Calculated properties

crystal  symmetry  system  theory  result
ordered WS0.25Te1.75  Cm  point defect Sb_Te (site 2 of 7), sublattice concentration 1/14  r²SCAN+rVV10  substitution energy 1.18 eV
Mg4AlSn  P4/mmm  point defect Hg_Al, sublattice concentration 1/4  vdW-DF-C09  density of states within about 0.4 eV of the Fermi level 0.329 states/eV per atom
SrMg2O3  Immm  (010) surface, 6.2 Å film  MVS  ionization energy 4.18 eV
V14MoIr  P4/mmm  neutral V vacancy (site 3 of 5), 32-atom cell, from the pure elements  GGA-PBEsol  formation energy 2.39 eV